Calculated properties

| Compound | Space group | Functional | E(VB) − E(VB−1) [eV] |
|---|---|---|---|
| BaHBr | P4/nmm | r2SCAN+rVV10 | 0.70 |
| ScSe2 | C2/m | DFT-r2SCAN | 0.06 |
| palladium tetrachloride | C2/c, No. 15 | r2SCAN+rVV10 | 0.07 |
| ThV<sub>4</sub>O<sub>12</sub> | I4<sub>1</sub>/acd, No. 142 | DFT-r2SCAN | 0.00 |
| C<sub>18</sub>H<sub>14</sub>F<sub>2</sub>N<sub>2</sub>Si | P-1, No. 2 | r2SCAN+rVV10 | 0.01 |
| Cu2MgGeTe4 | I-42m | r2SCAN+rVV10 | 0.00 |
| K3CaHP2O8 | C2/m | DFT-r2SCAN | 0.05 |
| Sr<sub>2</sub>SnSbP | P2<sub>1</sub>/m, No. 11 | r2SCAN+rVV10 | 0.42 |
| C<sub>33</sub>H<sub>24</sub>N<sub>4</sub> | P1, No. 1 | r2SCAN+rVV10 | 0.14 |
| LaTaN<sub>2</sub>S | P4mm, No. 99 | DFT-r2SCAN | 1.10 |
| TlAuH2Cl8 | P-1 | r2SCAN+rVV10 | 0.17 |
| CH7N7O4 | P-1 | r2SCAN+rVV10 | 0.17 |
| K<sub>2</sub>CeO<sub>3</sub> | C2/m, No. 12 | DFT-r2SCAN | 0.00 |
| C<sub>15</sub>H<sub>14</sub>BrNO<sub>4</sub> | P1, No. 1 | r2SCAN+rVV10 | 0.10 |
| K2NaNbSe4 | I-42m | r2SCAN+rVV10 | 0.00 |
| Nd<sub>3</sub>Si<sub>2</sub>O<sub>8</sub>Cl | Pnma, No. 62 | DFT-r2SCAN | 0.00 |